Calculated properties

r2SCAN meta-GGA gives the (1 0 3) face of TaAs (tantalum arsenide) [I41md] an E_surf of 1.86 J m⁻².
r2SCAN meta-GGA predicts that the (105) surface of BaAl2Ge2 [I4/mmm] has an E_surf of 0.71 J m⁻².